gaseous AlMe(hfac) (name: (hexafluoroacetylacetonato)(methyl)aluminium) was studied in ωB97M-V//ωB97X-D3(BJ) (remark: not checked against measurements; a ground state's spin is unsure), where its EA_ad equals 1.43 eV and its negative-ion vertical detachment energy equals 1.89 eV. an isolated pair of neutral O and Co atoms (lowest electronic state found, head-on collision, by centre-of-mass energy) was studied in scalar-relativistic Hartree-Fock (remark: not checked against measurements), where its distance of closest approach r$_{0}$ at E = 3 eV equals 1.375 Å, its distance of closest approach r$_{0}$ at E = 10 eV equals 1.185 Å, its distance of closest approach r$_{0}$ at E = 30 eV equals 0.970 Å, its distance of closest approach r$_{0}$ at E = 100 eV equals 0.731 Å, its distance of closest approach r$_{0}$ at E = 300 eV equals 0.550 Å and its distance of closest approach r$_{0}$ at E = 1000 eV equals 0.3798 Å.